Q: What does r²SCAN give for orthorhombic Li$_{2}$CaAsP [No. 42] (Fmm2 order)?
A: The formation energy is -1.0 eV/atom.

Task: estimate the SevenNet-l3i5 (machine-learned potential) result for hexagonal Mg$_{2}$Sc$_{2}$O$_{5}$ [No. 194].
Answer: formation energy -3.1 eV/atom

Q: What does MACE-MPA-0 (machine-learned potential) give for rhombohedral copper chromium disulfide (CuCrS$_{2}$) [No. 160]?
A: The formation energy is -0.4 eV/atom.

Task: estimate the r²SCAN result for YTiNi [Pnma].
Answer: formation energy -0.3 eV/atom

Task: estimate the r2SCAN+D3(BJ) result for tetragonal LiAgB$_{2}$S$_{4}$ [No. 82] (remark: doubtful: it includes the strain energy of another functional's geometry).
Answer: formation energy -0.7 eV/atom

Task: estimate the r²SCAN result for tetragonal NaAgTlAlS$_{4}$ [No. 82].
Answer: formation energy -0.8 eV/atom

Q: What does rev-vdW-DF2 give for rhombohedral ScSb$_{3}$Se$_{6}$ [No. 166]?
A: The formation energy is -0.6 eV/atom.

Q: What does AM05 give for Pd2PtAuZn [Cmcm] (remark: doubtful: it includes the strain energy of another functional's geometry)?
A: The formation energy is -0.2 eV/atom.

Task: estimate the WC result for cubic tricopper phosphide (Cu$_{3}$P) [No. 221].
Answer: formation energy 0.3 eV/atom
Experiment gives Cu3P (P63cm) a formation enthalpy of -36.2 kcal/mol (298 K).

Task: estimate the r²SCAN result for tetragonal Na$_{3}$CrO$_{8}$ [No. 121].
Answer: formation energy -1.2 eV/atom

Q: What does HSE give for orthorhombic MgIrCuZn [No. 47] (remark: doubtful: it includes the strain energy of another functional's geometry)?
A: The formation energy is -0.3 eV/atom.

Task: estimate the RPA@r2SCAN result for tetragonal BeOsSi [No. 107].
Answer: formation energy -0.5 eV/atom

Q: What does AM05 give for tetragonal SrLa$_{2}$Se$_{2}$F$_{4}$ [No. 139] (remark: doubtful: it includes the strain energy of another functional's geometry)?
A: The formation energy is -3.3 eV/atom.

Q: What does PBEsol+D3 give for trigonal Ga$_{2}$B$_{4}$As$_{3}$Sb$_{3}$ [No. 156] (remark: doubtful: it includes the strain energy of another functional's geometry)?
A: The formation energy is 0.2 eV/atom.

Q: What does MACE-MPA-0 (machine-learned potential) give for U3Si2B2 [I4/mmm]?
A: The formation energy is 0.0 eV/atom.

Task: estimate the WC result for tetragonal Ca$_{2}$MgNi$_{4}$Al$_{3}$ [No. 115] (remark: doubtful: it includes the strain energy of another functional's geometry).
Answer: formation energy -0.3 eV/atom

Task: estimate the HSE result for triclinic Zn$_{2}$Cd$_{3}$Hg$_{3}$Se$_{2}$Te$_{6}$ [No. 1].
Answer: formation energy -0.5 eV/atom

Q: What does r²SCAN give for monoclinic Ca1 Cl5 Mn1 [C2/c]?
A: The formation energy is -1.9 eV/atom.

Q: What does r²SCAN give for Pt3AuCd4 [P4/mmm]?
A: The formation energy is -0.3 eV/atom.

Task: estimate the BLYP result for rhombohedral BaIr [No. 166] (remark: doubtful: it includes the strain energy of another functional's geometry).
Answer: formation energy -0.5 eV/atom

Task: estimate the GGA-PBEsol result for SrTaSb2 [R-3m].
Answer: formation energy -0.3 eV/atom

Q: What does GGA-PBEsol give for Ga4N2AsSb [Pmm2]?
A: The formation energy is 0.0 eV/atom.

Q: What does RPA@r2SCAN give for trigonal InBAl$_{2}$N$_{4}$ [No. 156] (remark: doubtful: it includes the strain energy of another functional's geometry)?
A: The formation energy is -0.7 eV/atom.

Q: What does GGA-PBEsol give for tetragonal Cl1 O4 Sb2 Sm1 [P4/mmm]?
A: The formation energy is -1.9 eV/atom.

Q: What does GGA-PBEsol give for tetragonal Sc$_{4}$RhCu$_{3}$ [No. 123]?
A: The formation energy is -0.4 eV/atom.

Q: What does r²SCAN give for orthorhombic InAl$_{7}$N$_{2}$P$_{6}$ [No. 25]?
A: The formation energy is -0.6 eV/atom.

Q: What does SevenNet-0 (machine-learned potential) give for monoclinic LiLu$_{2}$OsO$_{6}$ [No. 14]?
A: The formation energy is -2.5 eV/atom.

Task: estimate the HSE result for trigonal Hf$_{4}$WS$_{4}$Se$_{6}$ [No. 156] (remark: doubtful: it includes the strain energy of another functional's geometry).
Answer: formation energy -1.3 eV/atom

Q: What does HSE give for trigonal ScNiCuAl [No. 164]?
A: The formation energy is -0.5 eV/atom.

Q: What does r²SCAN give for tetragonal Sc$_{5}$RhPd$_{4}$ [No. 123]?
A: The formation energy is -1.0 eV/atom.

Task: estimate the rev-vdW-DF2 result for monoclinic SnGeS$_{2}$Se$_{2}$ [No. 8].
Answer: formation energy -0.3 eV/atom

Task: estimate the LAK result for tetragonal InMn$_{2}$Rh$_{3}$ [No. 123] (remark: doubtful: it includes the strain energy of another functional's geometry).
Answer: formation energy -0.5 eV/atom